First-principles data

Formula	Space group	Case	Method	Remark	Result
MgPd6Ga	P4/mmm	-	r2SCAN meta-GGA	-	D(E) averaged from about 0.2 eV below to about 0.2 eV above E$_{F}$ 0.938 states/eV per atom; Hill-averaged shear modulus G$_{H}$ 35.36 GPa; VRH Young's modulus 98.70 GPa; stiffness matrix element C11 172.1 GPa; stiffness matrix element C12 147.7 GPa; stiffness matrix element C13 149.2 GPa
NbMoF$_{6}$	P4/mmm	-	vdW-DF-cx	-	D(E) averaged from about 0.2 eV below to about 0.2 eV above E$_{F}$ 0.687 states/eV per atom; spin polarization near the Fermi level 12.00 %; maximum site-projected spin moment 1.982 μ_B
Ba$_{4}$Ni	Pm$\bar{3}$m	-	DFT-LDA	-	D(E) averaged from about 0.2 eV below to about 0.2 eV above E$_{F}$ 0.834 states/eV per atom; Hill-averaged shear modulus G$_{H}$ 9.28 GPa; VRH Young's modulus 24.31 GPa; stiffness matrix element C11 30.10 GPa; stiffness matrix element C12 16.78 GPa; stiffness matrix element C44 11.60 GPa
W2RuCo3	R-3m	-	TM	-	D(E) averaged from about 0.2 eV below to about 0.2 eV above E$_{F}$ 1.062 states/eV per atom; spin polarization near the Fermi level -20.08 %; maximum site-projected spin moment 1.238 μ_B
vanadium monoselenide	P6$_{3}$/mmc	+2.4% biaxial strain in the (10-10) plane	DFT-LDA	not the ground state	D(E) averaged from about 0.2 eV below to about 0.2 eV above E$_{F}$ 1.165 states/eV per atom; mean Fermi speed 2.056 10⁵ m/s; spin polarization near the Fermi level 65.64 %; maximum site-projected spin moment 2.863 μ_B
Pd$_{8}$Al	C2/m	on the lattice of Au8Al	DFT (PBEsol)	doubtful	D(E) averaged from about 0.2 eV below to about 0.2 eV above E$_{F}$ 1.314 states/eV per atom
V$_{2}$WMn$_{2}$	R$\bar{3}$m	-	HSE06 hybrid DFT	-	D(E) averaged from about 0.2 eV below to about 0.2 eV above E$_{F}$ 0.539 states/eV per atom; Hill-averaged shear modulus G$_{H}$ 127.4 GPa; VRH Young's modulus 328.9 GPa; stiffness matrix element C11 423.5 GPa; stiffness matrix element C12 162.8 GPa; stiffness matrix element C13 189.3 GPa
YAg$_{5}$	C2/m	-	HISS+SOC	-	D(E) averaged from about 0.2 eV below to about 0.2 eV above E$_{F}$ 0.348 states/eV per atom
NiAs-type IrSn	-	-	LDA (VWN)	-	D(E) averaged from about 0.2 eV below to about 0.2 eV above E$_{F}$ 0.392 states/eV per atom; mean Fermi speed 7.753 10⁵ m/s
PtAl$_{4}$Pb	P4/mmm	-	DFT-LDA	-	D(E) averaged from about 0.2 eV below to about 0.2 eV above E$_{F}$ 0.282 states/eV per atom
Cr$_{3}$Cu	P6$_{3}$/mmc	-	MS1	-	D(E) averaged from about 0.2 eV below to about 0.2 eV above E$_{F}$ 0.816 states/eV per atom
Fe$_{2}$YO	Imma	-0.5% uniaxial strain along [010]	r2SCAN meta-GGA	-	D(E) averaged from about 0.2 eV below to about 0.2 eV above E$_{F}$ 0.629 states/eV per atom; spin polarization near the Fermi level 23.10 %; maximum site-projected spin moment 2.179 μ_B
BaMg$_{2}$La	Fm$\bar{3}$m	-	v2-sregTM	-	D(E) averaged from about 0.2 eV below to about 0.2 eV above E$_{F}$ 1.100 states/eV per atom; mean Fermi speed 3.180 10⁵ m/s
Mn2NiGa3	P4/mmm	-	DFT (PBEsol)	-	D(E) averaged from about 0.2 eV below to about 0.2 eV above E$_{F}$ 0.478 states/eV per atom; spin polarization near the Fermi level -20.34 %; maximum site-projected spin moment 2.333 μ_B; magnetocrystalline anisotropy energy E$_{MCA}$ (positive favors an easy axis) 0.137 meV/atom; E$_{MCA}$/V (easy axis positive) 1.769 MJ/m³; local orbital moment on the most magnetic species 0.020 μ_B
CaPdMn	Imma	-	DFT (PBEsol)	not the ground state	D(E) averaged from about 0.2 eV below to about 0.2 eV above E$_{F}$ 0.730 states/eV per atom; spin polarization near the Fermi level -44.16 %; Hill-averaged shear modulus G$_{H}$ 38.48 GPa; VRH Young's modulus 99.42 GPa; maximum site-projected spin moment 3.567 μ_B; Hill-averaged Poisson ratio 0.292
β-ditantalum nitride	-	+2.4% uniaxial strain along [1-100], other dimensions held	DFT (PBEsol)	-	D(E) averaged from about 0.2 eV below to about 0.2 eV above E$_{F}$ 0.365 states/eV per atom; strain energy 11.00 meV/atom; applied uniaxial stress (σ > 0 for tension) 11.05 GPa